- Zr4AlC2Sb in P-6m2: DFT-LDA electronic DOS in a window of about ±0.2 eV centered on the Fermi energy 0.381 states/eV per atom
- barium zincate in Pna2₁, (0 1 0) facet, slab thickness = 7.3 Å: HSE12 (remark: doubtful: it includes the strain energy of another functional's geometry) surface energy 0.54 J m⁻²
- Cd3Hg2S4Se in I-4m2, (100) surface, 8.3 Å film: hybrid DFT (HSE06) mean NN distance 2.499 Å, film thickness measured between the outermost atomic centers 6.790 Å, shortest nearest-neighbor distance 2.458 Å
- Ag₂SrSeTe in P3m1, neutral Te-on-Se antisite defect, 30-atom cell, chemical potentials of the pure elements: hybrid DFT (HSE06) (remark: doubtful: it includes the strain energy of another functional's geometry) formation energy 0.36 eV
- magnesium ditelluride in Pnnm, (0 1 0) facet, slab thickness = 7.0 Å: PET-OMAD-S (machine-learned potential) surface energy 0.27 J m⁻²
- Tl₃SeF in P2₁/m, (0 1 0) facet, slab thickness = 4.2 Å: hybrid DFT (HSE06) ionisation energy 4.55 eV
- Rh₂NiGe (rhodium nickel germanide) in Fm3̄m: hybrid DFT (HSE06) calculated band gap Eg 0.00 eV
- SnGe2SiSe8 in P-4, neutral Sn-on-Si antisite, 48-atom cell, from the pure elements: PET-OMat-S (machine-learned potential) formation energy 0.34 eV
- intermetallic Sc₃Ir₂NiSn₃ in P6̄2m, In on the Sn site, 16.7% In doping: DFT (r2SCAN) electronic DOS in a window of about ±0.4 eV centered on the Fermi energy 0.381 states/eV per atom
- YbCeSe3 in Cmcm, (100) surface, 6.0 Å film: DFT (r2SCAN) (remark: 4f levels left out) ionisation energy 5.45 eV
- intermetallic MgScHf in P4/nmm, (1 0 0) facet, slab thickness = 9.5 Å: hybrid DFT (HSE06) calculated band gap Eg 0.00 eV
- intermetallic TiNbMo₅ in Fmm2: PET-OMAD-S (machine-learned potential) compression modulus 206 GPa
- mercury(II) bromide in P3̄m1, 2D sheet, layer count 1: HSE06+D3 ionisation energy 7.74 eV
- NbMoWSe₆ (niobium molybdenum tungsten selenide) in Cm: HSE03 electronic DOS in a window of about ±0.4 eV centered on the Fermi energy 0.304 states/eV per atom
- Zr₄CuP (zirconium copper phosphide) in P4/mcc, C on the P site, on 1 of 4 sublattice sites: r2SCAN+SOC electronic DOS in a window of about ±0.4 eV centered on the Fermi energy 0.879 states/eV per atom
- CsVS₃ (cesium vanadium sulfide) in P1̄, (1 1 0) facet, slab thickness = 9.9 Å: DFT (PBEsol) max. atomic spin moment ms 0.529 Bohr magnetons
- Ba₄SbTe₂Br in I4/mmm, (1 0 0) facet, slab thickness = 10.3 Å: hybrid DFT (HSE06) calculated band gap Eg 1.30 eV
- intermetallic Pd₅Ni₂ in I4/mmm, (1 0 0) facet, slab thickness = 5.4 Å: DFT (PBEsol) surface energy 2.10 J m⁻²
- Sr3SiO in Imma: DFT (r2SCAN) CBM effective mass 0.14 m₀
- BaPdAg2Ga4 in R-3m, Ni substituting for Pd, 1 in 4: DFT (r2SCAN) energy of substitution 0.75 eV
- intermetallic AgSnBi in F4̄3m, neutral Sn-on-Ag antisite defect, 24-atom supercell: hybrid DFT (HSE06) electronic DOS in a window of about ±0.4 eV centered on the Fermi energy 0.293 states/eV per atom
- intermetallic Au₂AgIn₂Sn in P4̄m2, Pd on the Sn site, on 1 of 4 sublattice sites: DFT (PBEsol) (remark: doubtful) energy of substitution 0.19 eV
- 2H-tin(IV) sulfide in P3̄m1, vanadium on the Sn site, on 1 of 9 sublattice sites: HSE06+D3(BJ) (remark: doubtful: it includes the strain energy of another functional's geometry) energy of substitution -0.30 eV
- La3In2Ge in P-3m1, (10-10) surface, 18.6 Å film: DFT (r2SCAN) mean NN distance 3.162 Å, film thickness measured between the outermost atomic centers 17.29 Å, shortest nearest-neighbor distance 3.070 Å